{"compound": "monoclinic Y2Zr3Ge4", "space_group": "P2_1/c, No. 14", "system": "(001) surface plane", "method": "r²SCAN+rVV10", "specific surface energy [J/m2]": 1.77}